According to DFT-r2SCAN, tetragonal AlLa2O4 in I4/mmm has a density of 6.86 g/cc, an energy above the lowest-energy combination of other phases of 54 meV atom⁻¹, a cohesion energy of 6.70 eV per atom and a Fermi-level density of states of 0.14 per eV per atom.

At the DFT-HSE06 level, trigonal Al4Be15O21 in P31m shows a density of 3.26 g/cc and an energy above the lowest-energy combination of other phases of 53 meV atom⁻¹.